Calculated properties

When a GeSi₅VW₂(010) slab (space group #42) (20.4 Å slab) is calculated with vdW-DF-C09, the work function φ is 4.35 eV.
We ran HSE06 on the (100) surface of ZrNiSi2 (space group Cmcm) (9.2 Å film) and found that its work function φ is 4.34 eV.
We ran r²SCAN on an AsIrZr(10-10) slab (space group #189) (22.7 Å slab) and found that its work function φ is 3.65 eV.
We ran r2SCAN+rVV10 on the (001) surface of TiMnSb (space group P4/nmm) (6.0 Å film) and found that its work function φ is 3.67 eV.
When a C₆Mo₂Ti₃W(100) slab (space group #12) (13.7 Å slab) is calculated with HSE06, the work function φ is 3.99 eV.
When a Co₂ErSi₂(100) slab (space group #139) (3.8 Å slab) is calculated with r²SCAN (remark: doubtful), the work function φ is 4.19 eV.
When a slab model of the (10-10) surface of AlCaPt (approximately 12 Å thick, indexed in the ordered unit cell, with Mg on the outermost Ca sites) is calculated with r²SCAN, the work function φ is 3.70 eV.
When an Ir₃V(0001) slab (space group #194) (6.5 Å slab) is calculated with PBEsol, the work function φ is 5.44 eV.
We ran PBEsol on a Ni₃Rh(111) slab (space group #221) (6.2 Å slab) and found that its work function φ is 5.15 eV.
We ran HSE06 on a FeNiPdPt(100) slab (space group #119) (3.8 Å slab) and found that its work function φ is 4.73 eV.
We ran PBEsol on a Ge₂HfTa₂(100) slab (space group #127) (10.4 Å slab) and found that its work function φ is 4.44 eV.
When the (11-20) surface of PdPt2NiGe2 (space group P3m1) (6.0 Å film) is calculated with r²SCAN, the work function φ is 4.84 eV.